DFT results

ordered SnS1.25Se0.75 in P3m1 was studied in MACE-MPA-0+D3(BJ) (machine-learned potential), where its cell volume per atom equals 24 Å³/atom. Within DFT-PBEsol, AuBiS4 in P2/m is found to have a cell volume per atom of 23 Å³/atom. Within DFT-PBEsol, Ge3SSeTe in P3m1 is found to have a cell volume per atom of 22 Å³/atom. Within LDA+U, PtCoO2 in R-3m is found to have a cell volume per atom of 10 Å³/atom. Within SevenNet-l3i5+D3(BJ) (machine-learned potential), InGa2Sb3 in P6_3mc is found to have a cell volume per atom of 31 Å³/atom. In6PAs5 in P3m1 (-1.2% (0001) biaxial strain) was studied in PET-OMAD-S (machine-learned potential), where its cell volume per atom equals 27 Å³/atom. AlB5P6 in Amm2 (at 6 GPa) was studied in GFN1-xTB (tight binding), where its cell volume per atom equals 15 Å³/atom. Within r2SCAN+D4, Cd3SSeTe in Imm2 is found to have a cell volume per atom of 29 Å³/atom.